We ran DFT-PBEsol on cubic Zn6PtGe (Fm-3m) (wavelength: 532, thickness: 10) and found that its chroma C* is 5, its solar absorptance αs (flat surface) is 20 %, its visible light transmittance of a film 10 nm thick is 18 %, its hyperbolic window width ΔE is 0.00 eV and its polarised reflectance contrast ΔR at 532 nm is 0 points.
We ran DFT-r2SCAN on monoclinic CaThP2O8 (Pc) and found that its magnetic moment per atom is 0.0 μB/atom.
When kagome V3KSb5 (compare: mixture) is calculated with RPBE, the bandgap computed using the RPBE functional is 0.00 eV. When it is measured, the band gap is 0 eV (a metal, no gap).
When LiPtH3 (Pm-3m) is calculated with a learned potential, which relaxed it where DFT didn't, the V (MLIP-relaxed) is 8.45 Å³ per atom, the MLFF formation energy at the MLFF-optimized geometry is -0.260 eV/atom and the energy above hull after MLIP-only relaxation is 73 meV atom⁻¹.
When K2Sr2Hg (I4/mmm) is calculated with DFT-r2SCAN, the atomic volume is 50 Å³ per atom.
When CaHgO2 (R-3m) (temperature: 300, bands: hse06, carriers: holes, doping: 19) is calculated with strained cells' stresses (r²SCAN), the AMSET input longitudinal modulus is 99 GPa.
We ran r²SCAN+rVV10 on NaCl-type ScO and found that its atomic volume is 11 Å³ per atom.
When TlI3 (C2/m) (gap: HSE06, wavelength: 589, thickness: 500) is calculated with r²SCAN+rVV10 with independent particles and HSE06's gap, at long wavelengths, the index of refraction n(λ → ∞) at the independent-particle level is 3.14 and the independent-particle birefringence Δn in the long-wavelength limit is 2.413.